Simulation summary

When interstitial H in diamond cubic Si (space group Fd-3m) (charge 0, spin 1/2, about D3d symmetry, nucleus: Si with 1 H at 1.62 Å and 3 Si at 2.32 Å, with the most spin, mean of 2 alike) is calculated with DD-PBE0 on HSE06 geometries (remark: this charge is never the stable one; probably depends on the cell's size; the isotropic part lacks core polarization), the isotropic hyperfine constant a(²⁹Si) is -78.6 MHz and the axial component b of the ²⁹Si hyperfine tensor (A∥ = a + 2b) is -20.2 MHz.